Simulation summary

Compound  Method  Remark  Barrier height for holes going from the film to the substrate [eV]  Barrier height for electrons going from the substrate to the film [eV]
cubic SrCl2 (111) on top of rhombohedral Sb2Te2Se (0001)  r²SCAN+rVV10 with HSE06 band edges  -  -3.28  3.16
orthorhombic CsO (011) on top of tetragonal InGaAs2 (112) [zincblende (110)]  r²SCAN+rVV10 with HSE06 band edges  -  0.350  3.02
high-temperature hexagonal BaAl2O4 (0001) on top of hexagonal WSe2 (0001)  r²SCAN+rVV10 with HSE06 band edges  -  -1.45  2.77
Fm-3m CaF2(111) on Pnma SrZnO2(001)  r²SCAN+rVV10 with HSE06 band edges  -  -3.42  2.22
scheelite-type SrZnF4 (001) on top of cubic Ge (100)  r²SCAN+rVV10 with HSE06 band edges  -  -6.29  0.697
cubic ZnS (110) on top of rhombohedral Y6WO12 (01-12)  r²SCAN+rVV10 with HSE06 band edges  -  1.68  0.665
Fm-3m NaF(100) on C2/m In2Ge2O7(010)  r²SCAN+rVV10 with HSE06 band edges  -  -1.39  3.57
hexagonal MoS2 (0001) on top of orthorhombic BaZnF4 (010)  r²SCAN+rVV10 with HSE06 band edges  -  3.28  -2.44
cubic InAs (110) on top of tetragonal BaZrN2 (001)  r²SCAN+rVV10 with HSE06 band edges  -  0.215  -1.48
trigonal MgBr2 (0001) on top of trigonal MgAl2C2 (0001)  r²SCAN+rVV10 with HSE06 band edges  -  -3.84  -0.909
cubic LiCl (100) on top of monoclinic SrSiO3 (100), lattice match 2  r²SCAN+rVV10 with HSE06 band edges  -  0.414  1.85
Fm-3m CaF2(111) on P63/mmc GaSe(0001)  r²SCAN+rVV10 with HSE06 band edges  -  -4.06  3.64
tetragonal MgF2 (100) on top of M-GdNbO4 (010)  r²SCAN+rVV10 with HSE06 band edges  4f levels left out  -2.24  2.20
P-3m1 La2O3(0001) on P63/mmc MoSe2(0001)  r²SCAN+rVV10 with HSE06 band edges  -  -1.32  2.55
trigonal La2O3 (0001) on top of hexagonal InGaO3 (0001)  r²SCAN+rVV10 with HSE06 band edges  -  2.02  4.00
B1 KF (100) on top of rhombohedral RbLuSe2 (10-14)  r²SCAN+rVV10 with HSE06 band edges  -  -4.63  1.11